DFT results

At the PBEsol on rescaled r²SCAN geometries (VASP) level, Al substituting for Si at an extrinsic stacking fault (ESF) on (111) in silicon (space group Fd-3m, No. 227) (charge state -1, relative to its bulk site) (remark: not checked against measurements) shows a relative energy of the site with local cubic stacking at a distance of 1.2 Å from the middle of the fault of -0.025 eV, a relative energy of the site with local hexagonal stacking at a distance of 2.0 Å from the middle of the fault of -0.024 eV and a relative energy of the site with local hexagonal stacking at a distance of 4.3 Å from the middle of the fault of -0.027 eV.
At the r²SCAN on r²SCAN+rVV10 geometries level, intact adsorbed NH3 on adsorbate-free CoSi₂(111) cut to expose an intact Si-Co-Si sandwich layer (adsorbed at an areal density of 0.91/nm²) shows an electron work function (EWF) with adsorbate of 4.18 eV.
At the LAK + Boltzmann transport with a constant mean free path level, ScCd7 (space group Cmcm) (r2SCAN structure, axes a < c < b) (remark: the same calculation in r2SCAN missed its lab check; the mean Hall coefficient's sign depends on the scattering that is assumed) shows an ordinary Hall coefficient R0 at 295 K in a weak field parallel to a (negative for electron-like carriers) of 0.589 ×10⁻¹⁰ m³/C, an ordinary Hall effect (OHE) coefficient in a weak b-axis magnetic field at 295 K (negative for electrons) of -0.267 ×10⁻¹⁰ m³/C, an ordinary weak-field Hall coefficient at 295 K with the field along the c axis (negative for electron-like carriers) of 1.16 ×10⁻¹⁰ m³/C and an ordinary Hall effect (OHE) coefficient averaged over orientations at 295 K (weak field, negative for electrons) of 0.494 ×10⁻¹⁰ m³/C.
At the PBE0-D3(BJ)//ωB97X-D3(BJ) level, the gas-phase dissociative electron attachment e⁻ + SF5Br → SF5⁻ + Br (remark: not checked against measurements) shows an Eth (thermochemical, 0 K) of -2.07 eV.
At the RPBE//rev-vdW-DF2 level, H₂ on H/Mo(321) at an H precoverage of 13.5 atoms/nm² (A = 1.11 nm²) (remark: the same calculation in rev-vdW-DF2 missed its lab check on clean surfaces) shows an E_ads (negative if bound) of 0.05 eV.
At the transition-state theory on rev-vdW-DF2//r²SCAN+rVV10 level, the reaction Ru(tmm)(CO)3 → Ru(tmm)(CO)2* + CO* (Ru(tmm)(CO)3 = tricarbonyl(trimethylenemethane)ruthenium) at a full inhibitor layer of (dimethylamino)trimethylsilane (bound by SiMe3(NMe2) → SiC5H14N* + ½ H2; 1.9 per nm²) on clean (0001) facet of Ru (lateral cell area 1.57 nm², under 10 Pa of gas) (remark: not checked against measurements; from a constrained structure, not a true saddle; the inhibitors move aside, over an unknown barrier; the top may be a constrained point on the way into the layer; with estimated vibrations) shows an Arrhenius activation energy referenced to the adsorbed state at 250 °C of 0.97 eV, a common logarithm of the forward reaction rate coefficient (per second, from the adsorbed state) at 250 °C of 2.7, a log10 of the rate constant of the reverse reaction in s⁻¹ at 250 °C of -20.3 and a log10 of the reaction probability per surface collision at 250 °C of -16.4.
According to ωB97M-V//ωB97X-D3(BJ), the gas-phase dissociative electron attachment e⁻ + SbMe2(SMe) → SbMe(SMe)⁻ + CH3 (remark: not checked against measurements) has an Eth (thermochemical, 0 K) of 1.11 eV.
At the r²SCAN+rVV10 level, the reaction C2H5* → H* + C2H4(g) (β-hydride elimination; the group's β H atom goes to the Si atom that bore the alkyl) at two neighbouring atoms of a step's edge (Si-C2H5 and Si-H) on otherwise H-passivated 4H-SiC(000-1) surface with bilayer-high steps (surface supercell of 2.62 nm²) shows a Bader charge of reacting Si (TS) of 2.83 e and a Bader charge of reacting H (TS) of -0.43 e.
At the r²SCAN with HSE06 band edges level, a chlorine interstitial in cubic aluminum phosphide (dopant-favourable growth limit, μ_Cl − μ_Cl(elemental) = -1.88 eV) (remark: a lower state may be missing; not checked against measurements) shows an E_f(q = +1, EF = E_VBM) of 2.46 eV, an E_f(q = 0, EF = E_VBM) of 4.59 eV, an E_f(q = -1, EF = E_VBM) of 5.56 eV and a formation energy with the Fermi level at midgap of 3.60 eV.
At the HSE06 on r²SCAN geometries level, a Ga atom (bonded to 4 O; to 5 O without the defect; 2.22 Å from the defect) at an O vacancy (charge 0; the missing O was bonded to 2 In and 1 Ga; nearest metals In at 1.7 Å, In at 1.8 Å, Ga at 2.2 Å, In at 3.6 Å and Zn at 3.8 Å) in amorphous In-Ga-Zn-O (In:Ga:Zn = 10:1:1) (remark: such values missed their lab check; a learned potential made the glass; it may ionize in a larger cell) shows a ⁷¹Ga NMR quadrupolar coupling parameter C_Q of 16.0 MHz.
According to transition-state theory on ωB97M-V//r²SCAN+rVV10, the reaction O-H* + Mo(PhEt)2 → O-Mo(PhEt)(PhEt·H)* (Mo(PhEt)2 = bis(ethylbenzene)molybdenum) on methylated a-SiO₂ (SiOCH model) with 2.8 Si-CH₃ and 1.4 OH per nm² (lateral cell area 1.45 nm², under 10 Pa of gas) (remark: r2SCAN+rVV10 missed its lab check on sticking probabilities; a lower path may exist; one patch of a glass that a learned potential made; the saddle may be that of another motion; the slab may have a lower form) has an Arrhenius activation energy referenced to the adsorbed state at 250 °C of 1.69 eV, a common logarithm of the forward reaction rate coefficient (per second, from the adsorbed state) at 250 °C of -3.4, a log10 of the rate constant of the reverse reaction in s⁻¹ at 250 °C of 1.7 and a log10 of the forward rate per site in s⁻¹ at 250 °C, ignoring the reverse reaction of -9.3.
According to rev-vdW-DF2//r²SCAN+rVV10, the reaction MoO2Cl2 → MoO2Cl2* (between the inhibitors) at a full inhibitor layer of butylphosphonic acid (bound by BuPO3H2 → PC4H10O3* + ½ H2; 5.4 per nm²), less one molecule per cell, on bare W(110) (1.48 nm² cell) (remark: not checked against measurements; the adsorbed precursor is ionized, so this holds only at about one per cell; the inhibitors move aside, over an unknown barrier; the reference layer relaxed to a lower form; the top may be a constrained point on the way into the layer) has an energy barrier with respect to the adsorbed state of 0.76 eV.
According to HSE06 ΔSCF on r²SCAN geometries, an In atom (with a share of the trapped electrons; neighbours O at 2.22, 2.25, 2.25, 2.28 and 2.30 Å; nearest metal Ga at 2.92 Å; 1.92 Å from the defect) at an O vacancy (charge 0; the missing O was bonded to 1 In, 1 Ga and 2 Zn; nearest metals Ga at 1.5 Å, In at 1.9 Å, Zn at 2.2 Å, Zn at 2.5 Å and In at 3.5 Å) in a-InGaZnO₄ cooled at a rate of 270 × 10¹² K/s (remark: not checked against measurements; a learned potential made the glass) has a ΔBE(In 3d) relative to the In mean in the defect-free film of -0.19 eV.
At the B2GP-PLYP-D3(BJ)//ωB97X-D3(BJ) level, the electron-induced dipolar dissociation of gaseous SnFI₂ into F⁻ and rearranged SnI₂⁺ (remark: not checked against measurements) shows an Eth (thermochemical, 0 K) of 8.36 eV.
According to rev-vdW-DF2//r²SCAN+rVV10, initially bare β-Si3N4(10-10), after adsorbing 2.3 HF per nm² (1.32 nm² cell) (remark: a rebuilt layer, which a real surface needn't reach) has a change in vacuum level on surface modification, aligned to the potential in the slab interior of -0.27 eV.
According to r²SCAN+rVV10, the reaction O(surface) + F2(g) → 2 F(surface) + 1/2 O2(g) on fluorinated α-Al₂O₃ (0001) surface, bridging F density 15.3 nm⁻², following replacement of 2.9 O nm⁻² at 2 F per O (cell area 1.37 nm²) (remark: not checked against measurements; a rebuilt layer, which a real surface needn't reach) has an integral reaction energy at this coverage, averaged from zero coverage of -3.73 eV.